| crystal | space group | system | method | remark | result |
|---|---|---|---|---|---|
| HfNi₄Au | F4̄3m, cubic | Pd_Ni, 1 in 16 | HSE | - | density of states within about 0.4 eV of the Fermi energy 0.432 states/eV per atom |
| ZrSe3 | P21/m | sheet, 1 layer | rev-vdW-DF2 | - | E_vac − E_CBM 5.11 eV |
| lithia (001) surface | P4₂/mnm, tetragonal | 12.2 Å film | HSE | - | E_vac − E_CBM 1.36 eV |
| La₂NiS | Cmcm, orthorhombic | - | HSE | - | density of states within about 0.2 eV of the Fermi energy 0.540 states/eV per atom |
| Sc₅SiS₄ (110) surface | I4/m, tetragonal | 5.8 Å film | HSE | - | calculated bandgap energy 0.00 eV |
| RhAsP (100) surface | P2₁/c, monoclinic | 10.9 Å film | HSE | - | ionisation energy 5.44 eV |
| YMoO₃ | Pnma, orthorhombic | - | r²SCAN | not the ground state | magnetic moment 0.60 Bohr magnetons per atom |
| rubidium metavanadate (010) surface | Pbcm, orthorhombic | 17.0 Å film | BLYP | doubtful: it includes the strain energy of another functional's geometry | surface energy γ 0.15 J/m^2 |
| CsCl-type cobalt monosilicide | Pm3̄m, cubic | Ti_Co, 25% Ti | WC | - | density of states within about 0.4 eV of the Fermi energy 0.710 states/eV per atom; spin polarisation near the Fermi level -15.02 %; net magnetic moment of the simulation cell (spin only) 1.051 Bohr magnetons; largest atomic spin magnetic moment 0.389 Bohr magnetons |
| Nb₅WC₃ | P3m1, trigonal | Nb_W×, 36-atom cell, from the pure elements | SOGGA11 | doubtful: it includes the strain energy of another functional's geometry | E_form -0.73 eV |
| Hf2S3Se | Pm | sheet, 2 layers | rVV10 | doubtful: two programs disagree under rVV10 | directional harmonic mean hole mass ⟨1/mh*⟩⁻¹ 0.230 m0 |
| Al₂BPAs₂ | P3m1, trigonal | - | PET-OMat-S (machine-learned potential) | - | G_VRH 44.29 GPa; aggregate Young's modulus Y (VRH) 112.4 GPa; elastic constant C11 131.3 GPa; elastic constant C12 48.54 GPa; elastic constant C13 46.40 GPa; elastic constant C33 194.7 GPa |